With rev-vdW-DF2, we obtain for H8TiP2F6 in P-3m1 (remark: doubtful) a hole mass (harmonic mean over directions) of 8.803 m_e.

With mTASK, we obtain for ordered Rb₀.₄Na₀.₆Br in C2/m (remark: doubtful) a hole mass (harmonic mean over directions) of 1.956 m_e.

With PBEsol, we obtain for Cs2HI in P4/mbm (+1% biaxial strain in the (001) plane, other dimensions held) a hole mass (harmonic mean over directions) of 2.923 m_e, an energy relative to the unstrained cell of 0.494 meV/atom and a mean in-plane stress, positive in tension of 0.235 GPa.

With rev-vdW-DF2, we obtain for Pt₂ZrSe₆ in C2/m (+1.2% biaxial strain in the (001) plane) (remark: doubtful: the gap is so narrow that the bands may be inverted) a hole mass (harmonic mean over directions) of 0.376 m_e.

With OFR2, we obtain for Kr in P63/mmc (remark: doubtful) a hole mass (harmonic mean over directions) of 3.365 m_e.

Calculations on HfAu₂BaS₄ in I222 with PBEsol yield a hole mass (harmonic mean over directions) of 0.462 m_e.

With PBEsol, we obtain for RbO₄Cl in P4₂/nmc (remark: doubtful) a hole mass (harmonic mean over directions) of 3.034 m_e.

With PBEsol, we obtain for beta-gallium sesquiselenide in Cc (-1% uniaxial strain along [001]) a hole mass (harmonic mean over directions) of 0.273 m_e, an energy relative to the unstrained cell of 0.620 meV/atom and a uniaxial stress, positive in tension of -0.699 GPa.